Calculated properties

Calculations on a B atom (bonded to 3 F, and to N of the surface) of intact adsorbed BF3 on β-Si3N4 (0001) facet functionalized with NH2 at 6.0/nm² and NH at 6.0/nm² (surface coverage 0.67 nm⁻²) with PBEsol ΔSCF on r2SCAN+rVV10 geometries (remark: its lab check passed, but had no case like this) yield a core-level B 1s binding energy (from the vacuum level of the adsorbate-free surface, calibrated to one measured line) of 197.55 eV.

With rev-vdW-DF2, we obtain for O absorbed interstitially just beneath the NiAl(110) surface with Al/Ni termination (most favorable subsurface site in the 2.15–4.3 Å depth range for the most weakly adsorbed atom at a coverage of 5.7 O atoms per nm² (4 per supercell), the rest left on the surface) a largest displacement of a host atom (in the cell, from all its O atoms together) of 0.61 Å and a strain energy of the host lattice (in the cell, from all its O atoms together) of 2.10 eV.

Calculations on K/1T-ZrS2 monolayer with one upper-face S monovacancy (one K atom, no substrate) (adsorbed state for incidence from below) with r2SCAN+rVV10 (remark: this method missed its lab check) yield a height above the sheet's mid-plane of -3.64 Å.

Calculations on an isolated S⁰–Zn⁰ atom pair (lowest-energy state found, classical scattering from the repulsive branch, as a function of c.m. collision energy) with scalar-relativistic CCSD(T) (remark: not checked against measurements) yield a momentum-transfer cross section (at 100 eV) of 3.05 Å², a momentum-transfer cross section (at 300 eV) of 1.81 Å², a momentum-transfer cross section (at 1000 eV) of 0.959 Å² and a momentum-transfer cross section (at 3000 eV) of 0.453 Å².